Simulation summary

compound	symmetry	functional	remark	top optical phonon [cm-1]
SrNiOTe	Cmcm	DFT (PBE)	without LO-TO splitting	501